When orthorhombic PbMnPa₂O₈ (Cmmm) is calculated with r2SCAN, the electron effective mass is 2.20 mₑ.

We ran r²SCAN+U on NaMoSi2O6 (C2/c) and found that its electron effective mass is 3.00 mₑ.

We ran r²SCAN+rVV10 on orthorhombic Sr₂ZnZrSe₅ (Cmc2₁) and found that its electron effective mass is 0.53 mₑ.

We ran r²SCAN+U on hexagonal Sr₅Cr₃O₁₂Cl (P6₃) and found that its electron effective mass is 7.20 mₑ.

We ran r²SCAN+U on rhombohedral FrBa₂Ni₂F₉ (R3m) and found that its electron effective mass is 12.00 mₑ.

When monoclinic Rb₃La₂CeO₆ (C2/m) is calculated with r²SCAN+U, the electron effective mass is 0.70 mₑ.

When rhombohedral RaCN₂ (R3̄m) is calculated with r2SCAN, the electron effective mass is 0.53 mₑ.

We ran r2SCAN on NH4RbSO4 (Pnma) and found that its electron effective mass is 0.50 mₑ.

When KAsF6 (R-3m) is calculated with r2SCAN, the electron effective mass is 0.89 mₑ.

When monoclinic Ca₂Ag₂IrO₆ (C2/m) is calculated with r2SCAN, the electron effective mass is 9.60 mₑ.

When Nb4H3S8 (P-6m2) is calculated with r²SCAN+rVV10, the electron effective mass is 3.30 mₑ.

When orthorhombic NaAg₂HCl₄ (Fmm2) is calculated with r2SCAN, the electron effective mass is 0.35 mₑ.

We ran r²SCAN+rVV10 on monoclinic NaAg₂ThCl₈ (P2/m) and found that its electron effective mass is 11.00 mₑ.

When C2H5AgN2O5 (P21/c) is calculated with r²SCAN+rVV10, the electron effective mass is 2.30 mₑ.

We ran r2SCAN on monoclinic Sr₂GaNbO₆ (C2/m) and found that its electron effective mass is 2.00 mₑ.

We ran r²SCAN+rVV10 on LiScIn2Cl6 (Fm-3m) and found that its electron effective mass is 3.30 mₑ.